DFT results

Compound; Case; Functional; Remark; Activation energy with respect to the adsorbed reactant [eV]; Energy of the transition state above the separated reactants [eV]; Reverse reaction barrier [eV]; Energetic span δE, max(E_j − E_i) with state j after state i [eV]
otherwise H-covered Ge(001)-2×1; reaction GeH3C4H9(g) → GeH2C4H9* + H* (dissociative adsorption) at the two atoms of one dimer (bare Ge and bare Ge), 2.56 nm² cell; rev-vdW-DF2//r²SCAN+rVV10; r2SCAN+rVV10 missed its lab check on barriers; 0.55; 0.00; 1.62; 0.55